DFT results

We ran r²SCAN on Zn2SiO5 (space group Imm2) and found that its 1/α at 30.4 nm (TDDFT) is 20.6 nm, its 1/α at 58.4 nm (TDDFT) is 11.3 nm, its R(30.4 nm) from TDDFT is 0.62 % and its R(58.4 nm) from TDDFT is 5.8 %.